Simulation summary

α-cristobalite SiO2(101) with 4.9 single silanols per nm², N atom (in a molecule with no bond to the surface; bonded to 2 C and Sn; accepting an H bond from O; one of 3 alike) of intact adsorbed Sn(NMe2)4, coverage 0.61 per nm²; PBEsol ΔSCF on r2SCAN+rVV10 geometries (remark: not checked against measurements); ΔBE(N 1s) relative to N bound to 2 C and Sn in TDMASn vapor: 1.15 eV
β-Si3N4(0001) with 6.0 NH2 and 6.0 NH per nm², N atom (in CH5GaN; bonded to 2 H and Ga; accepting 2 H bonds from N, donating an H bond to N) of the adsorbed product of the step N-GaMe2* + NH3 → N-GaMe(NH2)* + CH4 (earlier: GaMe3 binds at N-H and loses Me as CH4), coverage 0.67 per nm²; r2SCAN ΔSCF on r2SCAN+rVV10 geometries (remark: not checked against measurements; the product may have lower forms); N 1s BE shift from N with 3 bonded H neighbors in NH3 vapor: -4.29 eV; N 1s initial-state shift vs. N bound to 3 H in NH3(g): -1.51 eV; final-state effect on the N 1s core-electron binding energy shift from N bonded to 3 H in gaseous NH3: -2.78 eV